First-principles data

| compound | symmetry | method | volume per atom [A^3/atom] |
|---|---|---|---|
| Hf2S | P63/mmc | r2SCAN+rVV10 | 19.2 |
| BaWO4-II | - | DFT (r2SCAN) | 14.8 |
| As1 Hf3 N4 Te1 Zr1 | #156 | DFT (r2SCAN) | 15.8 |
| Ca3 Ge5 Lu2 | #57 | DFT (r2SCAN) | 23.0 |
| Li2 Mg1 Se2 | #137 | r2SCAN+rVV10 | 21.0 |
| Li2 O6 Pb1 Te1 | #34 | r2SCAN+rVV10 | 11.4 |
| Mn1 N8 Pa1 U3 | #107 | DFT (r2SCAN) | 12.3 |
| Ir5 Mn3 | #65 | DFT (r2SCAN) | 13.8 |